DFT results

* cubic CoSi (P2_13, #198), Cl interstitial defect: LAK + defect scattering theory (remark: not checked against measurements; only the initial slope, as a whole at.% may add far less; may not be converged with the cell's size; a host atom left its site as it relaxed) residual resistivity per atomic percent in the dilute limit 1890 μΩ cm per at.%
* reaction Ru(C2H5)Cl(CO)3* + H* → RuCl(CO)3* + C2H6* on the Ru(0001) surface: harmonic transition-state theory on RPBE//rev-vdW-DF2 (remark: a ligand is bound by another atom than usual) log₁₀(k1/s⁻¹), forward step, per site with θ = 1 for each adsorbed reactant, T = 200 °C 1.5, log₁₀(k1/s⁻¹), forward step, per site with θ = 1 for each adsorbed reactant, T = 300 °C 3.6, log₁₀(k1/s⁻¹), forward step, per site with θ = 1 for each adsorbed reactant, T = 400 °C 5.0
* gas-phase dissociation AlMeEt⁺ → AlEt⁺ + CH3: ωB97M-V//ωB97X-D3(BJ) (remark: not checked against measurements) dissociation energy (T = 0 K) 3.29 eV
* amorphous InGaZnO4 of low density (5.53 g/cm³), Zn atom (bonded to 4 O; 2.56 Å from the defect) at an O vacancy holding two H (charge 0; as two H on metals; the missing O was bonded to 1 Ga and 2 Zn; nearest metals Zn at 1.7 Å, Ga at 2.2 Å, Zn at 2.6 Å, Zn at 3.3 Å and Ga at 3.7 Å): DFT-r2SCAN (remark: not checked against measurements; a learned potential made the glass; includes a lasting rearrangement of the glass; with the core hole its sign may differ) initial-state Zn 1s binding energy relative to the average for zinc in the defect-free film 0.11 eV, initial-state Zn 1s core-level binding energy shift relative to the same atom in the defect-free structure 0.48 eV
* GaN, P dopant on a Ga site, defect charge of +2: DFT-HSE06 shortest P–N distance around P (×4) 1.69 Å, P–N stretching force constant for the 4 nearest N neighbors 12.8 eV/Å²
* bare Cu(111), (cyclopentadienyl)tris(dimethylamido)hafnium adsorbed on a full inhibitor layer of benzenethiol (bound by PhSH → C6H5S* + ½ H2; 5.4 per nm²), less one molecule per cell,, 1.48 nm² cell, gas at 10 Pa: transition-state theory on r2SCAN+rVV10 (remark: not checked against measurements; with estimated vibrations) log10 θeq of the intact molecule at 250 °C, neglecting reactions -9.5
* TiO2 in the rutile structure with Ti partially replaced by Y and Ta (1 and 1, respectively, in 16 formula units), lowest-energy arrangement identified, zero stress, space group Cm (No. 8), axes of the ideal rutile cell with a ≤ b: DFT (LDA) (remark: not checked against measurements; the rutile cell can't hold a distortion that may lower it; functionals disagree on how polar it is; undoped rutile TiO2 comes out much too soft; includes local shifts around the defects) average polar shift of Ti in the a direction 0.001 Å, mean Ti polar displacement ⟨ub⟩ 0.001 Å, average polar displacement of Ti along c 0.016 Å
* dissociation of adsorbed CHNH into adsorbed CNH and adsorbed H on the Ru/Si-terminated (110) surface of CsCl-type RuSi: harmonic transition-state theory on RPBE//rev-vdW-DF2 log10 kf(200 °C) in s⁻¹ 3.6, log10 kf(300 °C) in s⁻¹ 5.2, log10 kf(400 °C) in s⁻¹ 6.4, base-10 logarithm of the per-site reverse rate constant in s⁻¹ at 300 °C and unit coverages 2.1
* amorphous In-Ga-Zn oxide (In:Ga:Zn = 1:2:1), Ga atom (bonded to 4 O; to 5 O without the defect; 2.94 Å from the defect) at interstitial H (charge +1; as a hydroxyl; nearest metals Zn at 2.4 Å, In at 2.6 Å, In at 2.6 Å, Ga at 2.9 Å and Ga at 3.0 Å): LAK on r2SCAN geometries (remark: such values missed their lab check; a learned potential made the glass) ⁷¹Ga quadrupole coupling C_Q (eQV_zz/h) 6.0 MHz
* InMe3 adsorbed on fluorinated wurtzite ZnO(10-10), with 11.9 F per nm², coverage 0.75 per nm², intact: r2SCAN+rVV10 (remark: partly dissociated, with a bond stretched by over 18%; the surface is metastable, as it has a lower form; at best metastable, as a reacted form is lower in r2SCAN+rVV10; a bond of the surface opens) shortest adsorbate–surface In–F distance 2.23 Å, shortest adsorbate–surface C–Zn distance 1.98 Å, largest In-C bond length change, adsorbed minus free molecule 0.532 Å
* pristine rhodium (111) substrate, C atom (bonded to 3 H and B, and to Rh of the surface; one of 3 alike) of intact adsorbed BMe3, surface coverage 1.01 nm⁻²: PBEsol ΔSCF on r2SCAN+rVV10 geometries (remark: not checked against measurements) core-level C 1s binding-energy shift (relative to C bonded to 3 H and B in gaseous BMe3, after adding the adsorbate-free surface's work function) -1.06 eV
* electron-impact ion-pair formation from gas-phase SiOF giving SiO⁺ and F⁻: B2GP-PLYP-D3(BJ)//ωB97X-D3(BJ) (remark: not checked against measurements) reaction threshold energy from thermochemistry at 0 K 11.84 eV
* outward diffusion of B at the Al-terminated θ-CuAl2(001) surface, 1.4 B atoms/nm², from its most stable site 2.15 to 4.3 Å deep to that up to 2.15 Å deep: r2SCAN+rVV10 + harmonic transition-state theory on rescaled rev-vdW-DF2 geometries and vibrations (remark: not checked against measurements) log₁₀[k(200 °C)/s⁻¹] 6.0, log₁₀[k(300 °C)/s⁻¹] 7.2, log₁₀[k(400 °C)/s⁻¹] 8.1
* reaction 103/5 Mo(s) + Mo(PF3)6(g) → 6 Mo3P(s) + 18/5 MoF5(s): rev-vdW-DF2 (remark: this method missed its lab check, putting depositions too far uphill) ΔEel for the reaction -4.16 eV, Gibbs free energy change at 200 °C for gaseous reactants and products each at 1 bar -3.48 eV, Gibbs free energy change at 300 °C for gaseous reactants and products each at 1 bar -3.32 eV, Gibbs free energy change at 400 °C for gaseous reactants and products each at 1 bar -3.17 eV
* cubic NiAl (Pm-3m, #221), freestanding 1.82-nm-thick (110)-oriented thin film, slab of 9 atomic layers, ordered O adlayer (8.6 atoms/nm²) on the top surface, 300 K, transport along [001]: PBEsol on rescaled r2SCAN geometries (remark: not checked against measurements) ballistic Landauer conductance per width 20.0 G₀/nm, area-normalized ballistic conductance 0.849 ×10¹⁵ S/m², ballistic conductance per unit area relative to bulk 0.853, electrical conductivity normalized to the bulk value for the same constant relaxation time 0.634, ballistic conductance normalized to the clean-film value in the same crystallographic direction 0.846
* silicon (110) passivated with hydrogen except at the sites involved, reaction CH3* + H* → CH4(g) (recombinative desorption) at two top atoms that surface each other across a trough (Si-CH3 and Ge-H), calculated in a cell of 1.25 square nanometers: r2SCAN+rVV10 (remark: this method missed its lab check on barriers) activation barrier (from the start of the path) 2.56 eV, activation barrier for the reverse reaction, starting from the adsorbed products 0.92 eV
* gas-phase reaction CuCl(SMe2) → CuCl + Me2S: PBE0-D3(BJ) length of the Cu-S bond to the dissociating ligand before dissociation 2.140 Å, overall Wiberg-Mayer bond order between the leaving ligand and the rest of the complex 0.40, k_rel (relaxed force constant) of the bond undergoing dissociation 146 N/m, Σq_Bader over the atoms of the leaving ligand, reactant state 0.18 e, electronic bond dissociation energy without fragment relaxation 180 kJ/mol
* α-Al2O3, N interstitial defect, charge 0, spin 1/2, about C1 symmetry, nucleus: Al with 5 O at 1.83 to 2.08 Å and 1 N at 1.92 Å, 1.92 Å from the atom with the most spin: PBEsol on HSE06 geometries ²⁷Al CQ -9.21 MHz, spin density integrated over the atom's Voronoi cell -0.001 electrons
* CH2CCHCCH adsorbed on Al-terminated RuAl(100): optB88-vdW//rev-vdW-DF2 (remark: the same calculation in rev-vdW-DF2 missed its lab check on binding energies) ΔG of adsorption at 200 °C and a pressure of 10 Pa, harmonic adsorbate model -1.36 eV, ΔG of adsorption at 300 °C and a pressure of 10 Pa, harmonic adsorbate model -1.03 eV, ΔG of adsorption at 400 °C and a pressure of 10 Pa, harmonic adsorbate model -0.71 eV
* a-InGaZnO (In:Ga:Zn = 2:1:1), In atom (bonded to 5 O and 1 H; to 6 O without the defect; 2.28 Å from the defect) at interstitial H (charge -1; as H on metal; nearest metals In at 1.8 Å, In at 2.3 Å, Zn at 2.4 Å, Zn at 3.0 Å and Zn at 3.1 Å): HSE06 on r2SCAN geometries (remark: such values missed their lab check, which had only other elements; a learned potential made the glass; usually not the lowest form at this charge) QCC C_Q for In-115 293 MHz
* tetragonal Zr2Al (I4/mcm, #140): r2SCAN + spin-orbit coupling (remark: not checked against measurements) ρλ along the a axis at constant λ 15.5 ×10⁻¹⁶ Ω m², ρ₀λ product along c (constant mean free path approximation) 9.70 ×10⁻¹⁶ Ω m², orientation-averaged ρ₀λ figure of merit in the constant-mean-free-path approximation 12.9 ×10⁻¹⁶ Ω m²
* surface reaction NH3(ads) + F(ads) → NH2(ads) + HF(ads) on Mo/N-terminated β-Mo2N(001): harmonic transition-state theory on r2SCAN+rVV10//rev-vdW-DF2 (remark: the same calculation in rev-vdW-DF2 missed its lab check on barriers) base-10 logarithm of the per-site reverse rate constant in s⁻¹ at 300 °C and unit coverages 11.9
* gas-phase reaction Ru(EtCp)2 + Si(OH)(NH2)3 → Ru(OSi(NH2)3)(EtCp) + EtCpH, second reactant: a molecular model of a silanol on nitride; surface modeled: silicon nitride; EtCpH: 1-ethylcyclopentadiene: PW6B95-D3(BJ)//ωB97X-D3(BJ) (remark: not checked against measurements; the saddle lies below the separated products; another of the model's groups binds in the highest saddle, which may lie too low; part of the path wasn't followed, so the barrier may be higher) Δ‡H at 298 K (singlet PES, referenced to separated reactants) 169.1 kJ/mol
* amorphous SiO2 with 4.1 OH per nm², band of the antisymmetric deformation of CH3 bonded to Si (4 modes per cell) at the reacting site after the step O-H* + SiMe3(NMe2) → O-SiMe2(NMe2)* + CH4, 1.5 nm² cell: r2SCAN+rVV10 (remark: not checked against measurements; one small patch, and a learned potential made the glass; noisy force constants; the product may have lower forms) surface-normal component of the infrared intensity per cell 9.9 km/mol
* otherwise clean Si(001)-2×1 with one Sn atom replacing the atom at the nearest equivalent top site not bonded to the site, reaction H* + H* → H2(g) (recombinative desorption) at neighbouring atoms of two dimers in one row (Si-H and Si-H), cell cross-section 2.36 nm² parallel to the surface: rev-vdW-DF2//r2SCAN+rVV10 (remark: r2SCAN+rVV10 missed its lab check on barriers; a bare dimer is flat rather than buckled in some state) E_act 1.99 eV, Ea,rev (from adsorbed products) 0.04 eV
* amorphous HfO2 film surface with an areal OH density of 6.7/nm², HfCl4 adsorbed on a full inhibitor layer of benzenethiol (bound by PhSH + OH* → C6H5S* + H2O; 4.2 per nm²), less one molecule per cell,, cell footprint 1.19 nm², gas pressure set to 10 Pa: transition-state theory on HSE06-D3(BJ)//r2SCAN+rVV10 (remark: not checked against measurements; one patch of a glass that a learned potential made; with estimated vibrations) log10 θeq of the intact molecule at 250 °C, neglecting reactions -0.4
* polar orthorhombic (Pca21) ZrO2 with Sn on 25% of the cation sites, stress-free, one quasi-random Zr24Sn8O64 cell, single domain, axis 1 the long one and 3 along the polarization as counted from fluorite: DFT-PBEsol (remark: not checked against measurements) film piezoelectric modulus d33,f under substrate clamping, along c -9.45 pm/V
* gas-phase protolysis Pt(MeCp)(CH3)3 + CH3OH → Pt(CH3O)(MeCp)(CH3)2 + CH4: r2SCAN-D4//ωB97X-D3(BJ) (remark: the same calculation in ωB97M-V missed its lab check on activation energies) Δ‡H at 298 K (singlet PES, referenced to separated reactants) 142.0 kJ/mol
* amorphous oxide of In and Zn in the atomic ratio 1:2, In atom (bonded to 5 O; 3.56 Å from the defect) at interstitial H (charge -1; as H on metal; nearest metals Zn at 1.7 Å, Zn at 1.7 Å, Zn at 1.8 Å, Zn at 2.8 Å and In at 3.2 Å): LAK on r2SCAN geometries (remark: such values missed their lab check, which had only other elements; a learned potential made the glass; it may ionize in a larger cell; usually not the lowest form at this charge) QCC C_Q for In-115 132 MHz
* MgO, F interstitial defect: G0W0@r2SCAN + r2SCAN relaxation energies (remark: a lower state may be missing; the guest may have taken a host atom's site; the host's gap may be too narrow; the carriers probably lie mostly on the host's atoms; a doubtful quasiparticle; not converged with the cell's size; not checked against measurements) charge-state transition level (+/-) referenced to the VBM 3.54 eV
* gas-phase release of a singly charged oxygen cation from WO2Br⁺ to form WOBr: ωB97M-V//ωB97X-D3(BJ) (remark: not checked against measurements) dissociation energy (T = 0 K) 11.31 eV
* orthorhombic TiSi (Pnma, #62), migration of the N interstitial, along [010], the fastest diffusion direction: r2SCAN + harmonic transition-state theory (remark: not checked against measurements) log10 diffusivity (m²/s, T = 100 °C) -19.6, log10 diffusivity (m²/s, T = 400 °C) -13.8, log10 diffusivity (m²/s, T = 800 °C) -11.1, activation energy for diffusion from the Arrhenius slope at 400 °C 0.96 eV, log10 of the diffusion pre-exponential factor D0 (m²/s) at 400 °C -6.6